* baddeleyite-type hafnium oxide, aluminum atom occupying a hafnium lattice site (Al_Hf), charge +1, spin 1, about C1 symmetry, nucleus: O with 1 Al at 2.10 Å and 2 Hf at 2.25 to 2.36 Å, with the most spin: r2SCAN on HSE06 geometries (remark: a lower, rearranged state exists; in a test radical the isotropic part was over 25% off the all-electron value) ¹⁷O A_iso -49.7 MHz, electron–nuclear dipolar coupling constant T for ¹⁷O (A∥ = A_iso + 2T) -56.3 MHz
* α-quartz SiO2 (space group P3221), F on O's site next to Sn on Si's site, charge 0, spin 1/2, about C1 symmetry, nucleus: O with 1 Si at 1.59 Å and 1 Sn at 1.97 Å, 1.97 Å from the atom with the most spin: HSE06 ¹⁷O A_iso -49.0 MHz, electron–nuclear dipolar coupling constant T for ¹⁷O (A∥ = A_iso + 2T) -16.8 MHz, ¹⁷O CQ -4.89 MHz, EFG asymmetry (Vxx − Vyy)/Vzz 0.68, spin density integrated over the atom's Voronoi cell 0.096 electrons, s-projected spin magnetization within the atom's PAW sphere 0.006 electrons